Simulation summary

NbWSSe3 (space group P3m1) | r2SCAN+D3(BJ) | cell volume per atom 20.6 Å³ per atom
Pb2HfGeN4 (space group Cm) | r2SCAN | D_calc 9.175 g/cm^3 | mean nearest-neighbour distance 2.006 Å | unit-cell parameter a 9.671 Å | lattice parameter b 5.952 Å | c lattice constant 5.399 Å | interaxial angle β in the conventional cell 122.8 deg
ScCuGe (space group P-62m) | WC | DOS near EF (about ±0.2 eV) 0.174 states/eV per atom
Pb5S3Se2 (space group R-3m), -4.5% uniaxial strain along [0001] | SevenNet-l3i5 (machine-learned potential) | lowest ω_opt(Γ) (< 0 if imaginary) 12.97 1/cm
LiAgO (space group F-43m) | r2SCAN | cell volume per atom 12.7 Å³ per atom
CaNb2Ir2 (space group I4/mmm) | r2SCAN | cell volume per atom 20.6 Å³ per atom
Hf2MoPd (space group Fm-3m) | RPA@r2SCAN | heat of formation -0.41 eV atom⁻¹
Ru3Pt2Ni (space group P4/mmm), +1.5% biaxial strain in the (100) plane, other dimensions held | r2SCAN | mean nearest-neighbour distance 2.627 Å | minimum distance from Pt to its nearest neighbors 2.686 Å | longest Pt bond length in the first coordination shell 2.785 Å